With r2SCAN, we obtain for Cd5SSeTe3 (space group R3m) a volume of 32 Å³ per atom.

With MACE-MPA-0 (machine-learned potential), we obtain for CdGaAsO (space group R3m) a volume of 20 Å³ per atom.

With r2SCAN-L, we obtain for tetragonal Au3Zr2Mg (space group #123) a volume of 19 Å³ per atom.

Calculations on monoclinic Hg3SSeTe (space group #8) with mBEEF yield a volume of 30 Å³ per atom.